{"compound": "RhFe₂Si", "space_group": "R3̄m", "method": "DFT (r2SCAN)", "magnetic moment [μB/atom]": 1.3}
{"compound": "SrNiHf2O6", "space_group": "C2/m", "method": "r2SCAN+U", "remark": "the magnetic order is undecided", "magnetic moment [μB/atom]": 0.2}
{"compound": "Al₉O₃N₇", "space_group": "R3m", "method": "DFT (r2SCAN)", "magnetic moment [μB/atom]": 0.0}
{"compound": "ZnYCsTe₃", "space_group": "Cmcm", "method": "DFT (PBE)", "magnetic moment [μB/atom]": 0.0}
{"compound": "Ti₂CrO₅", "space_group": "C2/m", "method": "r2SCAN+U", "magnetic moment [μB/atom]": 0.5}
{"compound": "GeTaS₃", "space_group": "P2₁/m", "method": "r2SCAN+rVV10", "magnetic moment [μB/atom]": 0.0}
{"compound": "SrCu5Ge3", "space_group": "Cmcm", "method": "DFT (r2SCAN)", "magnetic moment [μB/atom]": 0.0}
{"compound": "CrNiF₆", "space_group": "R3̄", "method": "r2SCAN+U+rVV10", "magnetic moment [μB/atom]": 0.0}
{"compound": "NaFeSe2", "space_group": "Pmc21", "method": "DFT (r2SCAN)", "magnetic moment [μB/atom]": 0.0}
{"compound": "Ru₂LaAsP", "space_group": "P4/nmm", "method": "DFT (r2SCAN)", "magnetic moment [μB/atom]": 0.0}
{"compound": "Cs₅Co₂O₈", "space_group": "C2/m", "method": "r2SCAN+U", "magnetic moment [μB/atom]": 0.0}
{"compound": "Tl₃CsF₄", "space_group": "Cm", "method": "DFT (r2SCAN)", "magnetic moment [μB/atom]": 0.0}
{"compound": "Ca₂LiN₃", "space_group": "P6₃/mmc", "method": "DFT (PBE)", "magnetic moment [μB/atom]": 0.0}
{"compound": "Al₂BePt₂", "space_group": "P3̄m1", "method": "DFT (r2SCAN)", "magnetic moment [μB/atom]": 0.0}
{"compound": "KPtGa2", "space_group": "R-3m", "method": "DFT (r2SCAN)", "magnetic moment [μB/atom]": 0.0}
{"compound": "Rh₃ThB", "space_group": "Pm3̄m", "method": "DFT (r2SCAN)", "magnetic moment [μB/atom]": 0.0}
{"compound": "MnReGe₃", "space_group": "P4̄c2", "method": "DFT (r2SCAN)", "magnetic moment [μB/atom]": 0.4}
{"compound": "SnThI₆", "space_group": "P3̄1c", "method": "DFT (r2SCAN)", "magnetic moment [μB/atom]": 0.0}
{"compound": "BiCsF₄", "space_group": "P3̄m1", "method": "hybrid DFT (HSE06)", "magnetic moment [μB/atom]": 0.0}
{"compound": "rocksalt ZrSe", "method": "DFT (r2SCAN)", "magnetic moment [μB/atom]": 0.0}
{"compound": "MnTaB₂", "space_group": "Pmc2₁", "method": "DFT (r2SCAN)", "magnetic moment [μB/atom]": 0.6}
{"compound": "ErKTe₂", "space_group": "R3̄m", "method": "DFT (r2SCAN)", "remark": "4f moments left out", "magnetic moment [μB/atom]": 0.0}
{"compound": "EuSrS₂", "space_group": "R3̄m", "method": "DFT (r2SCAN)", "magnetic moment [μB/atom]": 1.8}
{"compound": "MnHgRb₂F₆", "space_group": "Fm3̄m", "method": "r2SCAN+U", "magnetic moment [μB/atom]": 0.0}